DFT results

formula; case; functional; remark; Ti–O distance for the scissile bond (attacked to departing atom) [Å]; Ti–N distance (attacked atom to the molecule's N) [Å]; r(N_mol···H_transferred) [Å]; distance of the transferred hydrogen atom from the leaving oxygen atom [Å]
SrTiO3 glass; reaction Ti-O + NH3 → Ti-NH2 + H-O of one molecule with one Ti-O bond, at one 1.83 Å bond picked as typical, with the attacked Ti bonded to 5 O, and the leaving O to 2 Ti and 2 Sr at angles of 90°, 94° and 129° to the bond, in the product; r²SCAN+rVV10; "a learned potential made the glass; other bonds change too; the attacked bond doesn't fully break"; 2.17; 1.99; 3.59; 1.01